First-principles data

SnNi2Sc2 (space group P4/mbm, tetragonal), point defect Sn_{Ni}^0, pure-element reservoirs, 30-atom supercell; DFT (r2SCAN) (remark: doubtful: it includes the strain energy of another functional's geometry); formation energy: 0.85 eV
ordered PbS0.5Se0.5 (space group R-3m, rhombohedral), point defect Li_{i}^0, pure-element reservoirs, 28-atom supercell; PET-OMat-S (machine-learned potential); formation energy: -0.61 eV
GST124 (space group R-3m, rhombohedral), point defect V_{Sb}^0, pure-element reservoirs, 28-atom supercell; DFT (PBEsol); formation energy: 0.67 eV
InBAl2Sb4 (space group Pmm2, orthorhombic), point defect V_{Sb}^0 (next to 2 Al and 2 B), pure-element reservoirs, 32-atom supercell; DFT (PBEsol); formation energy: 2.68 eV
calcium iodide (space group Pnnm, orthorhombic), point defect Ca_{i}^0, 24-atom supercell, Ca-rich conditions; DFT (PBEsol); formation energy: 0.99 eV
Al6As3SbP2 (space group Cm, monoclinic), point defect V_{Al}^0 (site 1 of 4), pure-element reservoirs, 36-atom supercell; PET-OMat-S (machine-learned potential); formation energy: 3.94 eV
SbTe2I (space group Pmma, orthorhombic), point defect V_{Sb}^0, pure-element reservoirs, 32-atom supercell; DFT (r2SCAN) (remark: doubtful); formation energy: 0.79 eV
MoSnS4 (space group P-6m2, hexagonal), point defect V_{S}^0 (next to 3 Mo), referenced to the elemental phases, 24 atoms per supercell, biaxial ε∥ = +2.4% in (0001); DFT (LDA) (remark: doubtful); formation energy: 3.48 eV
TaNb3AsP3 (space group Cm), neutral P vacancy (site 3 of 3), 24-atom cell, from the pure elements; r2SCAN+SOC (remark: doubtful: it includes the strain energy of another functional's geometry); formation energy: 4.52 eV
4H-germanium, point defect V_{Ge}^0 (site 1 of 2), pure-element reservoirs, 32-atom supercell; DFT (PBEsol); formation energy: 2.12 eV
NaTiWO4, neutral Na vacancy in a sheet, 28-atom cell, from the pure elements; DFT (r2SCAN); formation energy: 0.34 eV
ordered Hf0.25Zr0.75O2 (space group P-42m, tetragonal), point defect Cu_{i}^0, pure-element reservoirs, 24-atom supercell; DFT (PBE) (remark: doubtful: it includes the strain energy of another functional's geometry); formation energy: 5.86 eV
ordered Ta0.6Nb0.4C (space group C2/m, monoclinic), point defect Ta_{Nb}^0, pure-element reservoirs, 30-atom supercell; SevenNet-0 (machine-learned potential); formation energy: -0.21 eV
alpha-Ga2O3 (space group R-3c), neutral Ga vacancy, 40-atom cell, Ga-rich; DFT (PBE); formation energy: 8.64 eV
ordered Zn0.5Hg0.5S0.5Te0.5 (space group P3m1, trigonal), point defect V_{Te}^0, pure-element reservoirs, 36-atom supercell; DFT (PBEsol) (remark: doubtful: it includes the strain energy of another functional's geometry); formation energy: 2.05 eV
Bi3Te2Se (space group P3m1, trigonal), point defect V_{Se}^0 (site 2 of 2), pure-element reservoirs, 36-atom supercell; optB88-vdW (remark: doubtful: it includes the strain energy of another functional's geometry); formation energy: 1.79 eV
ordered Ge1.5Si1.5N4 (space group Imm2, orthorhombic), point defect V_{Si}^0 (6-fold site), pure-element reservoirs, 28-atom supercell; PET-MAD-S 1.6 (machine-learned potential) (remark: doubtful: the cell, or its vacuum, may be too small for this result); formation energy: 8.82 eV
Pt3Ti2Se10 (space group P-3m1, trigonal), point defect V_{Ti}^0, pure-element reservoirs, 45-atom supercell; PET-MAD-S 1.6 (machine-learned potential) (remark: doubtful: it includes the strain energy of another functional's geometry); formation energy: 6.06 eV
Ti3AlN4 (space group P-43m), neutral Al vacancy, 32-atom cell, from the pure elements; PET-OMAD-S (machine-learned potential); formation energy: 2.60 eV
ordered Zr0.5Ti0.5N (space group C2/m, monoclinic), point defect V_{Ti}^0 (site 2 of 2), pure-element reservoirs, 24-atom supercell; BLYP (remark: doubtful: it includes the strain energy of another functional's geometry); formation energy: 2.12 eV
ordered Ga0.25Al0.75N (space group P3m1, trigonal), point defect Ga_{i}^0, referenced to the elemental phases, 32 atoms per supercell, biaxial ε∥ = +3% in (0001); DFT (PBEsol); formation energy: 8.33 eV
Ta2HfMgO8 (space group P2, monoclinic), point defect H_{i}^0, pure-element reservoirs, 24-atom supercell; DFT (PBEsol) (remark: doubtful: it includes the strain energy of another functional's geometry); formation energy: 1.45 eV
ordered SnS0.5SeTe0.5 (space group P3m1, trigonal), point defect V_{Te}^0, pure-element reservoirs, 24-atom supercell; PET-OMAD-S (machine-learned potential) (remark: doubtful: it includes the strain energy of another functional's geometry); formation energy: 0.49 eV
MoN (space group P63/mmc), neutral N vacancy, 32-atom cell, Mo-rich; PBE+rVV10L (remark: doubtful: it includes the strain energy of another functional's geometry); formation energy: 0.37 eV